Simulation summary

Q: What does DFT-LDA give for wurtzite AlN with Zn on 16.7% of the cation sites and Zr on 16.7% of the cation sites ((0001) film at -3% biaxial strain, one quasi-random Al32Zn8Zr8N48 cell, single domain) (remark: not checked against measurements)?
A: The stress-form piezoelectric constant (e33) is 1.55 C/m², the stress-form piezoelectric constant (e31) is -0.85 C/m², the stress-form piezoelectric constant (e15) is -0.65 C/m² and the effective piezoelectric stress coefficient e31,f of a clamped film is -1.48 C/m².

Q: What does r2SCAN+rVV10 give for a 6-atom Ta cluster on bare Si(100), with buckled dimers (p(2×2)) (unreacted with the surface) (remark: this method missed its lab check; an atom lies within the surface; a larger cell may hold a lower, longer shape; rests on an intact structure that is metastable against reacting with the surface; the flat form isn't level)?
A: The energy of the heaped or upright form less the flat-lying form is 0.50 eV.

Task: estimate the r²SCAN result for Al (Fm-3m) (under a constant hydrostatic pressure of 8 GPa, in tension along [100], other stresses relaxed, stress and strain counted from the hydrostatic state) (remark: past the first instability in r2SCAN).
Answer: true stress at 32.5% elongation 23.1 GPa, true stress at 35% elongation 23.3 GPa, true stress at 37.5% elongation 23.3 GPa, true stress at 40% elongation 23.1 GPa and true stress at 42.5% elongation 22.7 GPa

Task: estimate the r2SCAN with semicore states result for an O atom (bonded to 3 In and 1 Ga at 1.98 to 2.17 Å) in amorphous InGaZnO_x (In/Ga/Zn molar ratio 3/1/2) (defect-free, quenched sample 4) (remark: such values missed their lab check; a learned potential made the glass).
Answer: NQCC C_Q for ¹⁷O 1.89 MHz

Q: What does scalar-relativistic Hartree-Fock give for a free pair of neutral chromium and platinum atoms (lowest electronic state found, head-on collision, by centre-of-mass energy) (remark: not checked against measurements)?
A: The r_min(E = 300 eV) is 0.860 angstrom, the r_min(E = 1000 eV) is 0.644 angstrom and the r_min(E = 3000 eV) is 0.4635 angstrom.

Q: What does ωB97M-V//r2SCAN+rVV10 give for the reaction C3H9OSi* + H* → C3H10OSi at a full inhibitor layer of (dimethylamino)trimethylsilane (bound by SiMe3(NMe2) + H* → SiC3H9* + C2H7N; 2.8 per nm²) on amorphous SiO2 with 4.1 OH per nm² (1.45 nm² cell) (remark: r2SCAN+rVV10 missed its lab check on layers' densities and losses; a lower path may exist; an unconfirmed saddle; one patch of a glass that a learned potential made; the slab has a lower form)?
A: The activation energy is 1.52 eV.

Q: What does r2SCAN+rVV10 give for SiH(NMe2)3 adsorbed on amorphous HfO2 with 6.7 OH per nm² (coverage 0.84 per nm², intact) (remark: one small patch, and a learned potential made the glass)?
A: The surface deformation energy is 0.12 eV, the E_def(adsorbate) is 0.11 eV, the adsorbate-surface interaction energy E_int at the adsorbed geometry is -1.47 eV and the nonlocal correlation contribution to the adsorption energy (dispersion) is -0.70 eV.

Task: estimate the B2GP-PLYP-D3(BJ)//ωB97X-D3(BJ) result for the gas-phase ion-pair formation e⁻ + SiH3(NMe2) → SiH3⁻ + NMe2⁺ + e⁻ (remark: not checked against measurements; a ground state's spin is unsure; the ion is taken intact, though it has a lower isomer).
Answer: thermochemical threshold at 0 K 11.36 eV

Task: estimate the r²SCAN result for P_Ga at the As core of the 90° Shockley partial dislocation in cubic gallium(III) arsenide (F-43m) (Burgers vector 1/6⟨112⟩, line along ⟨110⟩, glide plane (111), core structure: glide set, with the double-period reconstruction, one defect per 16.0 Å of line).
Answer: shortest interatomic distance from P in the bulk crystal (charge state +2) 2.39 angstrom and Löwdin charge of P in the bulk, charge state +2 0.32 e

Q: What does PBE0-D3(BJ)/SMD//B3LYP-D4 with 12 explicit outer waters give for the aqueous half-reaction [Ru(NH3)5(H2O)]³⁺ + e⁻ ⇌ [Ru(NH3)5(H2O)]²⁺ (remark: the method's mean absolute error on like measurements is 0.19 V)?
A: The standard potential E° vs. SHE is 0.11 V.

Task: estimate the rev-vdW-DF2//r2SCAN+rVV10 result for the reaction Mo(CO)6 → Mo(CO)5* + CO* at a full inhibitor layer of benzaldehyde (bound by benzaldehyde → C7H5O* + ½ H2; 2.0 per nm²) on bare W(110) (1.48 nm² cell) (remark: not checked against measurements).
Answer: reaction energy with the products still adsorbed, referenced to the separated reactants -1.31 eV

Q: What does PBE0-D3(BJ)//ωB97X-D3(BJ) give for the bimolecular gas-phase insertion step SiH2 + Al(CH3)2Cl → Al(SiH2Cl)(CH3)2 (remark: the same calculation in ωB97M-V missed its lab check on activation energies)?
A: The enthalpy of the singlet transition state for step 2 of 2 relative to the separated reactants at 298 K is -164.5 kJ/mol.

Q: What does r2SCAN with half a core hole give for an O atom (neighbours Ga at 1.85 Å (which has 4 O), In at 2.12 Å (4 O), In at 2.17 Å (6 O)) in indium gallium oxide (amorphous, 3 In per 1 Ga) (defect-free, quenched sample 2, 1 eV broadening, energy scale calibrated to ZnO's measured peak) (remark: such values missed their lab check; a learned potential made the glass)?
A: The O K-edge absorption onset at a cross section of 0.25 Mb is 531.87 eV, the E_centroid (O K-edge XAS, 528–548 eV) is 538.22 eV, the O K-edge XAS peak position (1st of 4 peaks) is 533.6 eV, the E_peak (O K-edge XAS, 2nd of 4 peaks) is 535.8 eV, the E_peak (O K-edge absorption, peak 3 of 4) is 537.5 eV and the O K-edge XAS peak position (4th of 4 peaks) is 539.9 eV.

Q: What does BEEF-vdW on rev-vdW-DF2 geometries give for an ordered monolayer of the alcohol C12H26O (R-OH → RO* + ½ H2, R = dodecyl) on bare Cu(111) (4.55 molecules per nm², 1 per cell) (remark: this kind of calculation missed its lab check; such changes were mostly too negative)?
A: The work function shift relative to the uncoated surface is -1.49 eV.

Q: What does PBE0-D3(BJ)/SMD//B3LYP-D4 give for the aqueous cleavage of the B-N bond of B(OH)2-NHB(NH2)2 (a cluster model of boron nitride) by water (helped by H3PO4) (3 further explicit waters, etchant at 1 mol/L, associative path) (remark: this method missed its lab check)?
A: The Gibbs free energy of the reactant complex relative to the separated reactants at 25 °C is -12.6 kJ/mol, the G(TS1) − G(separated reactants) for B–O formation at 25 °C is 36.7 kJ/mol, the relative Gibbs energy of intermediate 1 (adduct, 25 °C, separated reactants = 0) is 12.8 kJ/mol, the free energy of intermediate 2 (an adduct) with respect to the isolated reactants at 25 °C is -1.4 kJ/mol, the G(TS3, B-N breaking) − ΣG(isolated reactants) at 25 °C is 15.7 kJ/mol and the G_rel of the product complex (25 °C, reference: infinitely separated reactants) is -32.2 kJ/mol.

Q: What does rev-vdW-DF2 give for an ordered monolayer of the alkyne C12H5F17 (R-C≡CH → RCC* + ½ H2, R = 1H,1H,2H,2H-perfluorodecyl) on bare Mo(110) surface (2.86 molecules per nm², 1 per cell)?
A: The gauche defect count of the molecular tails is 0 per cell, the average number of bonds anchoring the adsorbate to the surface is 6 per molecule and the average length of the bonds between the molecule's carbon and surface molybdenum is 2.21 angstrom.

Q: What does r2SCAN+rVV10//rev-vdW-DF2 give for the surface dissociation step CHNH2* + * → CHNH* + H* on Al/Ni-terminated NiAl(110) (remark: the same calculation in rev-vdW-DF2 missed its lab check)?
A: The activation barrier relative to the adsorbed reactant is 1.07 eV.

Task: estimate the B2GP-PLYP-D3(BJ)//ωB97X-D3(BJ) result for the gas-phase dissociative ionization e⁻ + c-C4H3F5 → C4H3F4⁺ (SMILES F[C]1CC(F)C1(F)F) + F + 2 e⁻ (parent molecule: 1,1,2,2,3-pentafluorocyclobutane) (remark: this method's mean absolute error is over its lab check's limit).
Answer: thermochemical threshold at 0 K 13.57 eV

Task: estimate the RPBE//r2SCAN+rVV10 result for the reaction N-H* + AlBr3 → N-AlBr2* + HBr (first ligand exchange) on AlN(10-10) surface terminated by one NH2 per top-layer Al and one H per top-layer N (0.93 nm² cell) (remark: r2SCAN+rVV10 missed its lab check on barriers).
Answer: activation barrier relative to the adsorbed state 0.49 eV, transition state energy with respect to the isolated reactants -0.46 eV, ΔE‡_rev (adsorbed products) 0.54 eV and overall energy barrier including desorption (largest rise from any state to a later one) 0.70 eV

Q: What does r2SCAN+rVV10 give for one V atom on a free-standing octahedral (1T) ZrS2 monolayer missing one S atom from its upper face (remark: this method missed its lab check)?
A: The E_b at the lowest-energy site, relative to the free atom (positive = bound) is 3.97 eV, the energy at the penetration transition state, referenced to the free atom is -1.56 eV, the energy change on moving one V atom from the bulk to its most stable site is 0.94 eV, the energy of the penetration transition state referenced to bulk V is 3.35 eV, the energy relative to an adatom on the pristine sheet at its deepest site is -0.21 eV and the transition-state energy for passing through the sheet, relative to an adatom on the pristine sheet is 2.20 eV.

Task: estimate the GGA-PBEsol result for Pb at the C position (PbC) in 4H-carborundum (4H polytype, hexagonal (h) C site, neutral) (remark: from a small supercell, whose images affect the defect strongly).
Answer: Pb-Si bond length (3 nearest Si atoms) 2.30 angstrom, k_stretch(Pb–Si) for the 3 nearest Si atoms 16.9 eV/Å², distance between Pb and its 4th closest Si neighbour 2.32 angstrom and bond-stretching force constant k between Pb and its 4th closest Si atom 15.5 eV/Å²

Q: What does r²SCAN give for InGaZnO4 (R3m) with Si on 25% of the Ga sites (3.1×10²¹ cm⁻³) (crystal with Ga and Zn in separate layers, periodic array of neutral dopants, at the undoped r2SCAN lattice, no spin-orbit coupling) (remark: the same calculation in HSE06 missed its lab check)?
A: The theoretical E_g(doped) − E_g(undoped), taken between host-like band edges is 0.003 eV.

Q: What does r2SCAN+rVV10 give for a 4-atom Mo cluster on bare C54-TiSi2(001) (lowest heaped or upright form) (remark: the thin slab distorts; the surface is metastable, as it has a lower form)?
A: The minimum Mo-Mo interatomic distance in the cluster is 2.11 angstrom, the shortest bond length to surface Si is 2.39 angstrom, the total Bader charge of the cluster is -0.16 e, the μ_spin(cluster), Hirshfeld is 0.5 μ_B and the adhesion energy of the cluster to the support, without cluster relaxation energy (positive = attractive) is 10.28 eV.

Task: estimate the ωB97M-V/SMD//B3LYP-D4 result for the first transition state in the aqueous oxidation of the Si-Si bond of Si(OH)3-SiH3 (a cluster model of silicon) by H2O2 (1 further explicit water, etchant at 1 mol/L, multistep oxidation; at this point: Si-O forms and 2 H transfers).
Answer: WBI of the Si–Si bond to the leaving group 0.85, IAO-derived charge of the silicon center 1.52 e, IAO charge on the leaving Si 0.28 e and WBI(Si–O, forming) 0.45